Calculated properties

compound & system & method & mean length of the bonds involved in the stretch [Å] \\
\hline
OH-terminated α-cristobalite SiO2(101) with 4.9 single Si-OH groups per nm² & band of the O-H stretch of hydrogen-bonded OH bonded to Si (one mode per cell) at the reacting site before the step O-MoCl3(OH)* + H2O → O-MoCl2(OH)2* + HCl (earlier: MoCl5 binds at O-H and loses Cl as HCl, then H2O replaces the grafted group's Cl with OH, releasing HCl), cell area 1.6 nm² & PBEsol & 0.988 \\